First-principles data

HSE06 hybrid DFT run on Mn2N in P42/mnm finished: net moment = 2.30 μB per atom
r2SCAN meta-GGA run on In₄LiY₅ in P4/mmm, under 4 GPa finished: lattice constant a = 3.550 Å, lattice constant c = 19.53 Å, density = 6.146 g/cm³, mean distance to the nearest neighbour = 3.164 Å, shortest distance from In to its first shell of neighbours = 3.155 Å, longest distance from In to its first shell of neighbours = 4.027 Å
r2SCAN meta-GGA run on In₂Au₃ in P3̄m1 finished: volume = 21.3 Å³ per atom
SevenNet-l3i5 (machine-learned potential) run on Co₅VNb₄ in P4/mmm finished: elastic constant C11 = 171.2 GPa, elastic constant C12 = 175.7 GPa, elastic constant C13 = 178.9 GPa, elastic constant C33 = 209.1 GPa, elastic constant C44 = 38.23 GPa
PET-MAD-S 1.6 (machine-learned potential) run on RuLa₃Mg in Pm3̄m, +0.5% biaxial strain parallel to (001) finished: volume = 33.8 Å³ per atom
GLLB-SC run on InVO₄ (indium orthovanadate) in I4₁/a, +3% [100]/[001] shear strain finished: mean electron mass = 1.25 electron masses
HSE06 hybrid DFT run on Cu₂SrGeSe₄ in I4̄2m, in the unit cell of SrCu₂GeS₄ finished: calculated band gap = 0.99 eV
HISS run on MnCoF6 in R-3 finished: calculated smallest direct gap = 3.210 eV, largest spin moment on one atom = 2.747 μB
DFT (PBEsol) run on K2BaTa2O7 in I4/mmm, on the lattice of K2SrTa2O7 finished: calculated band gap = 2.05 eV
PET-OMat-S+D3(BJ) (machine-learned potential) run on Ga2ClBr5 in Pm finished: shear modulus (Hill average) = 5.08 GPa, Young's modulus (Hill average) = 12.21 GPa, Poisson's ratio (Hill average) = 0.201
PET-OMat-S (machine-learned potential) run on ScIrSi3 in I4mm finished: energy of formation = -0.63 eV per atom
rev-vdW-DF2 run on OsKOCl₄ in C2/m finished: energy of formation = -1.16 eV per atom
HSE06 hybrid DFT run on ZrPbN₂ in R3̄m finished: calculated smallest direct gap = 1.720 eV, hole mass (harmonic mean over directions) = 0.309 m_e, shear modulus (Hill average) = 101.9 GPa, Young's modulus (Hill average) = 253.0 GPa, elastic constant C11 = 322.5 GPa, elastic constant C12 = 86.32 GPa
HSE12s run on L12 Cu₃Ag in Pm3̄m (remark: doubtful: the k-mesh, or the interpolation on it, may be too coarse) finished: density of states within about 0.2 eV of the Fermi level = 0.284 states/eV per atom, mean Fermi velocity = 11.26 10⁵ m/s
HSE06 hybrid DFT run on ordered Cd₀.₅Hg₀.₅S in Pna2₁, (001) biaxial strain, ε_∥ = +1.5%, ε_⊥ = 0 finished: mean electron mass = 0.11 electron masses
DFT (PBEsol) run on Mo₂TiSiN₂ in P4mm finished: volume = 11.8 Å³ per atom
HSE06 hybrid DFT run on CaAl₂O₄ (calcium monoaluminate) in P2₁/m finished: energy of formation = -3.20 eV per atom [observed: CaAl2O4 (P21/c): formation enthalpy -2326.3 kJ/mol (298.15 K)]
PET-OMAD-S (machine-learned potential) run on AlMo in C2/m finished: volume = 15.0 Å³ per atom
HSE06 hybrid DFT run on AgAlS₂ (silver thioaluminate) in R3m finished: onset of strong absorption (10 per μm) = 3.775 eV, reflectance at 589 nm = 19.75 %, refractive index at 589 nm = 2.599, extinction coefficient at 589 nm = 0.000, refractive index at 193 nm = 2.681, extinction coefficient at 193 nm = 1.282 [observed: AgAlS2 (chalcopyrite, I-42d): refractive index 2.3]
HSE06 hybrid DFT run on FeMoTa₂ in Fm3̄m finished: calculated band gap = 0.00 eV
TM run on TiNbGa2As2 in P4mm finished: calculated band gap = 0.00 eV
PBEsol+U run on BiCu₂NdO₂Se₂ in P4mm finished: mean electron mass = 0.18 electron masses
AM05 run on Sn₂ZrBaO₇ in C2 finished: hole mass (harmonic mean over directions) = 2.041 m_e
HSE06 hybrid DFT run on ScAl6GaP8 in P3m1 finished: calculated smallest direct gap = 2.744 eV, hole mass (harmonic mean over directions) = 0.439 m_e